Simulation summary

Compound	Theory	Static dielectric constant κ
MoO2-type TcO2	r²SCAN and HSE06	17